Computed values

ωB97X-D3(BJ) run on intermediate species in the vapor-phase ligand exchange of TaI5 with BCl3 producing TaClI4 and BCl2I, on the singlet surface, new bonds made with the old ones still present finished: distance between the B and I atoms that become bonded in the reaction = 2.33 Å, Mayer bond order of the B–I bond formed in the reaction = 0.75